Simulation summary

PbAl₂O₄ (lead aluminate) in No. 40; r2SCAN0, of the electrons alone, at long wavelengths; optical birefringence: 0.037; refractive index: 1.797 [measured: PbAl2O4 (phase not stated): refractive index 1.91 (at 589 nm, in the basal plane)]